DFT results

At the r2SCAN level, interstitial copper at the interface of germanium grown on (001)-oriented Si0.25Ge0.75 (1.59×10¹⁴ per cm²) (remark: another sort of site lies lower; the alloy is an ordered stand-in) shows an energy of an interstitial in bulk Ge relative to the main interface site of 0.16 eV and a total energy with the impurity replacing Ge in the interior of Ge minus that with it at the main interface site of -0.55 eV.
At the r2SCAN level, N_Si at the MoSi2(001)/Si(110) interface (1.59×10¹⁴ per cm²) (remark: another sort of site lies lower; the contact is strongly strained; a lone dopant may differ; an idealized interface; this method failed its lab check) shows an energy at the Si site in bulk MoSi2 relative to the main interface site of 3.86 eV and an interstitial site energy in the bulk-like region of MoSi2, referenced to the main interfacial site of 2.86 eV.
According to r2SCAN, boron impurity replacing silicon at the interface between type-B CoSi2(111) and Si(111) (1.95×10¹⁴ per cm²) (remark: another sort of site lies lower; the contact is strongly strained; a lone dopant may differ; an idealized interface; this method failed its lab check) has an energy at the Co site in bulk CoSi2 relative to the main interface site of -0.22 eV and an energy at the Si site in bulk CoSi2 relative to the main interface site of 0.64 eV.
According to r2SCAN, substitutional Sb on the Ge site at the GeO2/Ge(111) interface (1.79×10¹⁴ per cm²) (remark: another sort of site lies lower; energies inside the oxide are probably several eV too high; an idealized interface; this method failed its lab check) has an energy at the Ge site in bulk GeO2 relative to the main interface site of 1.07 eV and an energy at the O site in bulk GeO2 relative to the main interface site of 0.33 eV.
According to HSE06, Sb in place of Si at the interface of NiSi(101) on Si(111) (1.95×10¹⁴ per cm²) (remark: an idealized interface; the same calculation in r2SCAN failed its lab check) has a total energy with the impurity replacing Si in the interior of Si minus that with it at the main interface site of 1.04 eV, an E(Si site, 3rd atomic layer of Si) − E(main interface site) of 0.75 eV, an energy change on moving the impurity from the main interface site to the Si site in the first atomic layer of NiSi of 0.00 eV and an energy at the Si site in bulk NiSi relative to the main interface site of 1.10 eV.
According to r2SCAN, C in place of As or P at the interface of In0.5Al0.5As on InP(001) (1.43×10¹⁴ per cm²) has an energy at the P site in bulk InP relative to the main interface site of 0.28 eV, an energy at the P site in the sixth atomic layer of InP relative to the main interface site of 0.27 eV, a relative energy E_rel at the phosphorus site in the 4th atomic plane of InP (main interface site as reference) of 0.25 eV, a ΔE (substituting for P in InP atomic layer 2, relative to the main interface site) of 0.23 eV, an energy change on moving the impurity from the main interface site to the As site in the first atomic layer of In0.5Al0.5As of 0.00 eV and an energy at the As site in bulk In0.5Al0.5As relative to the main interface site of -0.18 eV.
At the r2SCAN level, As_Si at the Ti5Si3(10-11)/Si(001) interface (1.69×10¹⁴ per cm²) (remark: another sort of site lies lower; the contact is strongly strained; an idealized interface; this method failed its lab check) shows a total energy with the impurity replacing Si in the interior of Si minus that with it at the main interface site of 1.12 eV, an energy at the substitutional site in the seventh Si atomic layer relative to the main interface site of 1.08 eV, an E(Si site, 3rd atomic layer of Si) − E(main interface site) of 0.76 eV, an energy with respect to the main interfacial site when replacing Si in the first atomic layer of silicon of 0.56 eV, a ΔE (substituting for Si in Ti5Si3 atomic layer 2, relative to the main interface site) of 0.60 eV and a relative energy E_rel at the silicon site in the 4th atomic plane of Ti5Si3 (main interface site as reference) of 0.00 eV.
According to r2SCAN, Se_Si at the NiSi(010)/Si(001) interface (1.69×10¹⁴ per cm²) (remark: a lone dopant may differ; an idealized interface; this method failed its lab check) has an energy at the Si site in bulk NiSi relative to the main interface site of 1.40 eV.
At the r2SCAN level, P in place of Si at the interface of Ti3SiC2(0001) on 4H-SiC(0001) (3.05×10¹⁴ per cm²) (remark: an idealized interface; this method failed its lab check on Si and Ge) shows a substitutional site energy on the Si site in the interior of 4H-SiC, relative to the main interface site of 1.53 eV, a ΔE for Si-site substitution in atomic layer 5 of 4H-SiC, referenced to the main interface site of 1.30 eV, an energy relative to the main interface site for a dopant substituting for Si in the 3rd atomic layer of 4H-SiC of 0.89 eV, an energy of the impurity substituting for Si in the first atomic layer of 4H-SiC, relative to the main interface site of 0.00 eV and an energy at the Si site in bulk Ti3SiC2 relative to the main interface site of -1.23 eV.
At the HSE06 level, B_Ge at the NiGe(101)/Ge(111) interface (1.79×10¹⁴ per cm²) (remark: an idealized interface; the same calculation in r2SCAN failed its lab check) shows a total energy with the impurity replacing Ge in the interior of Ge minus that with it at the main interface site of 0.56 eV, an E(Ge site, 3rd atomic layer of Ge) − E(main interface site) of 0.26 eV, an energy with respect to the main interfacial site when replacing Ge in the first atomic layer of germanium of 0.00 eV and an energy at the Ge site in bulk NiGe relative to the main interface site of 0.81 eV.
At the r2SCAN level, P incorporated on Ge or Si sites at the boundary between the Ge layer and the underlying Si(111) (1.95×10¹⁴ per cm²) shows a total energy with the impurity replacing Ge in the interior of Ge minus that with it at the main interface site of 0.33 eV.
At the r2SCAN level, Al(001)/GaAs(001) interface with As termination and Se on the As site (1.56×10¹⁴ per cm²) (remark: an idealized interface; this method failed its lab check on Si and Ge) shows an energy at the As site in bulk GaAs relative to the main interface site of 0.95 eV, an energy change on moving the impurity from the main interface site to the As site in the 7th atomic layer of GaAs of 0.76 eV, an energy to move the dopant from the main interface site to the As site in the third atomic layer of GaAs of 0.33 eV and an energy change on moving the impurity from the main interface site to the As site in the first atomic layer of GaAs of 0.00 eV.
According to r2SCAN, S replacing Ge or Si at the interface between Si0.75Ge0.25 and the Si(110) substrate (1.19×10¹⁴ per cm²) (remark: the alloy is an ordered stand-in) has a total energy with the impurity replacing Si in the interior of Si minus that with it at the main interface site of 0.09 eV, an energy of an interstitial in bulk Si relative to the main interface site of 0.19 eV, a relative energy when substituting for Si in the 5th Si atomic layer (main interface site = 0) of 0.09 eV, an E(Si site, 3rd atomic layer of Si) − E(main interface site) of 0.08 eV, an energy difference ΔE (substitutional site in the 2nd Si atomic plane minus main interfacial site) of 0.07 eV and an energy with respect to the main interfacial site when replacing Si in the first atomic layer of silicon of 0.07 eV.
According to r2SCAN, Al in place of Si at the interface of CoSi2(001) on Si(001), with half a plane of Co (1.69×10¹⁴ per cm²) (remark: the contact is strongly strained; an idealized interface; this method failed its lab check) has a total energy with the impurity replacing Si in the interior of Si minus that with it at the main interface site of 1.17 eV, an energy at the substitutional site in the seventh Si atomic layer relative to the main interface site of 1.13 eV, an E(Si site, 3rd atomic layer of Si) − E(main interface site) of 0.91 eV, an energy with respect to the main interfacial site when replacing Si in the first atomic layer of silicon of 0.39 eV, a ΔE (substituting for Si in CoSi2 atomic layer 2, relative to the main interface site) of 0.00 eV and an energy at the Si site in bulk CoSi2 relative to the main interface site of 0.21 eV.
At the r2SCAN level, interfacial B occupying Al or Ga lattice sites in the Al0.25Ga0.75As/GaAs(001) heterostructure (1.56×10¹⁴ per cm²) shows an energy at the Ga site in bulk GaAs relative to the main interface site of 0.01 eV, an energy change on moving the impurity from the main interface site to the Ga site in the 7th atomic layer of GaAs of 0.01 eV, an energy to move the dopant from the main interface site to the Ga site in the third atomic layer of GaAs of 0.00 eV, an energy change on moving the impurity from the main interface site to the Ga site in the first atomic layer of GaAs of 0.03 eV, a ΔE (substituting for Ga in Al0.25Ga0.75As atomic layer 2, relative to the main interface site) of 0.04 eV and a ΔE (substituting for Al in Al0.25Ga0.75As atomic layer 2, relative to the main interface site) of 0.00 eV.
At the HSE06 level, Y_W at the WSi2(110)/Si(111) interface (1.95×10¹⁴ per cm²) (remark: the contact is strongly strained; a lone dopant may differ; an idealized interface; the same calculation in r2SCAN failed its lab check) shows a ΔE (substituting for W in WSi2 atomic layer 2, relative to the main interface site) of 0.00 eV and an energy at the W site in bulk WSi2 relative to the main interface site of 2.00 eV.